When the Σ11 (332)[1-10] symmetric tilt grain boundary in rock-salt MgO is calculated with DFT-HSE06 (remark: not checked against measurements), the work of separation is 3.62 J/m².

We ran ωB97M-V//ωB97X-D3(BJ) on the gas-phase dissociative ionization e⁻ + ZnCl(StBu) → ZnCl + StBu⁺ (rearranged) + 2 e⁻ (remark: not checked against measurements) and found that its 0 K thermochemical limit for the reaction is 9.71 eV.

When a single gas-phase pair of neutral V and Au atoms (lowest electronic state found, relative to the separated-atom limit) is calculated with scalar-relativistic Hartree-Fock (remark: not checked against measurements), the interaction energy at a separation of 0.3 Å is 10116.6 eV, the interaction energy at a separation of 0.35 Å is 6756.6 eV, the interaction energy at a separation of 0.4 Å is 4613.3 eV, the interaction energy at a separation of 0.45 Å is 3242.0 eV, the interaction energy at a separation of 0.5 Å is 2346.3 eV and the interaction energy at a separation of 0.6 Å is 1299.5 eV.

When a Ga atom (bonded to 4 O; 3.53 Å from the defect) at interstitial H (charge -1; as a hydroxyl; nearest metals Zn at 2.3 Å, Ga at 2.3 Å, Ga at 2.5 Å, Ga at 3.2 Å and Zn at 3.3 Å) in amorphous gallium zinc oxide with an atomic Ga:Zn ratio of 1:1 is calculated with HSE06 on r2SCAN geometries (remark: such values missed their lab check; a learned potential made the glass; it may ionize in a larger cell; metals trap two of the electrons, and in HSE06 such forms are almost never as stable as charge +1; includes a lasting rearrangement of the glass), the C_Q (e²qQ/h) of ⁷¹Ga is -14.6 MHz.

We ran r2SCAN+rVV10 on a 2-atom W cluster on bare wurtzite ZnO(10-10) (lowest flat-lying form) and found that its shortest intracluster W–W distance is 2.25 Å, its d_min to surface O is 1.95 Å, its overall charge state of the cluster from Bader charge analysis is 0.89 e, its total Hirshfeld spin moment of the cluster is 0.0 Bohr magnetons and its E_adh (vs. isolated cluster at its as-adsorbed geometry, positive if bound) is 5.19 eV.

We ran ωB97M-V//ωB97X-D3(BJ) on the gas-phase dissociation FeCpMe(CO)⁺ → FeCp(CO) + CH3⁺ (remark: not checked against measurements; a ground state's spin is unsure) and found that its dissociation energy at 0 K is 4.46 eV.

When gaseous CoHF⁺ (triplet, cation of: fluorohydridocobalt) is calculated with r2SCAN-D4//ωB97X-D3(BJ), the ΔE_el(triplet → quintet) is 0.13 eV.

When the reaction SiHCl2I(g) + e⁻ → SiHCl2⁺(g) + I⁻(g) + e⁻ is calculated with PBE0-D3(BJ)//ωB97X-D3(BJ) (remark: not checked against measurements), the 0 K thermochemical limit for the reaction is 8.03 eV.